Calculated properties

crystal & case & functional & remark & shortest Ti–Si bond length [angstrom] & longest Ti–Si bond length [angstrom] & distance from surface Ti to the bonded N atom of the adsorbate [angstrom] \\
\hline
clean C54-TiSi$_2$(001) slab & surface Ti atom (bonded to 8 Si, and to N of the adsorbate; 0.1 Å above the adsorbate-free surface's top heavy atom) beside intact adsorbed MeNH2, surface concentration Γ = 0.64 nm⁻² & r2SCAN+rVV10 & the thin slab distorts; the surface is metastable, as it has a lower form & 2.58 & 2.92 & 2.24 \\